We ran r2SCAN on the H-decorated V_N near the interface between Al2O3 and GaN(0001) (1.5 Å deep in GaN, interface 1, Ga-face (0001) GaN/Al2O3) (remark: one site in one model; the defect moves or rebonds away from this site; includes a wider rearrangement of the stack; its depth differs with its charge; not checked against measurements) and found that its binding energy (positive if bound) relative to interstitial H 5.1 Å into the GaN, Fermi level at the CBM of GaN is 1.37 eV.